With r2SCAN+rVV10, we obtain for substoichiometric polar Pca2_1 HfO2 with uncompensated oxygen vacancies occupying 1.56% of the O sublattice ((111)-oriented film, -2% biaxial strain, Hf32O63 supercell) a mean Bader charge on Hf atoms of 2.69 e and a mean Bader charge on O atoms of -1.36 e. Calculations on P21/c Hf0.5Zr0.5O2 (in-plane lattice fixed to the polar phase's (011) plane at +1% biaxial strain, most stable orientation of this phase, one Hf16Zr16O64 special quasirandom structure) with r2SCAN+rVV10 yield a mean Bader charge on Hf atoms of 2.72 e, a mean Bader charge on Zr atoms of 2.68 e and a mean Bader charge on O atoms of -1.35 e. With r2SCAN+rVV10, we obtain for P21/c HfO2 (pinned to the (111) surface mesh of the polar phase at +3% biaxial strain, own lowest-energy film orientation) a mean Bader charge on Hf atoms of 2.72 e and a mean Bader charge on O atoms of -1.36 e. With r2SCAN+rVV10, we obtain for tetragonal Hf0.5Zr0.5O2 (P42/nmc) whose O sites are 3.12% vacant, uncompensated (in-plane lattice fixed to the polar phase's (001) plane at 0% biaxial strain, most stable orientation of this phase, one Hf16Zr16O62 special quasirandom structure) a mean Bader charge on Hf atoms of 2.73 e, a mean Bader charge on Zr atoms of 2.55 e and a mean Bader charge on O atoms of -1.36 e.